gaseous AlBr3(PH3) by PBE0-D3(BJ) → interatomic distance between the central aluminum atom and the bromine atom of the ligand 2.266 angstrom, interatomic distance between the central aluminum atom and the phosphorus atom of the ligand 2.465 angstrom, intrinsic atomic orbital charge on the central Al 0.67 e, Bader charge of the central Al atom 2.33 e
ligand-exchange intermediate for MoO2Br2(g) + AlI3(g) → MoO2BrI(g) + AlBrI2(g), spin singlet, original and newly formed bonds coexisting by ωB97X-D3(BJ) → Al-Br bond distance (bond that forms during the reaction) 2.38 angstrom, Mayer bond order of the new Al–Br bond made by the reaction 0.75
ligand-exchange intermediate for ScBr3(g) + AlH(CH3)2(g) → ScHBr2(g) + Al(CH3)2Br(g), spin singlet, original and newly formed bonds coexisting by ωB97X-D3(BJ) → Al-Br bond distance (bond that forms during the reaction) 2.51 angstrom, Mayer bond order of the new Al–Br bond made by the reaction 0.49
gaseous Al(CH3)BrCl by PBE0-D3(BJ) → distance from the Al center to the coordinated Br atom 2.245 angstrom, distance from the Al center to the coordinated C atom 1.928 angstrom, distance from the Al center to the coordinated Cl atom 2.091 angstrom, IAO charge on the central Al 1.02 e, Bader charge on the central Al 2.32 e
gaseous AlBr3 by PBE0-D3(BJ) → interatomic distance between the central aluminum atom and the bromine atom of the ligand 2.225 angstrom, intrinsic atomic orbital charge on the central Al 0.82 e, Bader charge of the central Al atom 2.31 e
product-side complex on the gas-phase ligand-exchange pathway from TaBr5 + AlI3 to TaBr4I + AlBrI2, spin multiplicity 1 by ωB97X-D3(BJ) → Al-Br bond distance (bond that forms during the reaction) 2.38 angstrom, Mayer bond order of the new Al–Br bond made by the reaction 0.74
the transition state of the gas-phase ligand exchange BBr3 + AlH3 → BHBr2 + AlH2Br, singlet path, step 2 of 2 by ωB97X-D3(BJ) → Al-Br bond distance (bond that forms during the reaction) 2.28 angstrom, Mayer bond order of the new Al–Br bond made by the reaction 1.01
ligand-exchange intermediate for NbBr5(g) + Al(C2H5)3(g) → Nb(C2H5)Br4(g) + Al(C2H5)2Br(g), spin singlet, original and newly formed bonds coexisting by ωB97X-D3(BJ) → Al-Br bond distance (bond that forms during the reaction) 2.40 angstrom, Mayer bond order of the new Al–Br bond made by the reaction 0.55